Calculated properties

crystal, space group, functional, remark, energy of mixing from YSc3In2N6 and YSc3In2P6 in the C2/m structure [meV/atom]
YSc3In2P5N, C2/m, PBEsol, doubtful: the cell and its end members may not have kept one structure, 106.1